[r2SCAN+rVV10] AlMe3 adsorbed on Si0.5Ge0.5(100)-(2×1), with one H on each dimer atom, intact molecule, surface coverage 0.82 nm^-2 (remark: one random arrangement of the alloy; at best metastable, as a reacted form is lower in r2SCAN+rVV10): shortest bond from adsorbate Al to surface H = 1.98 Å, largest change in Al-C bond length on adsorption = 0.015 Å
[r2SCAN+rVV10] AlMeCl2 adsorbed on Si(100)-(2×1), with one H on each dimer atom, coverage 0.85 per nm², intact: shortest bond from adsorbate Al to surface H = 1.84 Å, largest change in Al-Cl bond length on adsorption = 0.035 Å, largest change in Al-C bond length on adsorption = 0.008 Å, largest change in C-H bond length on adsorption = 0.004 Å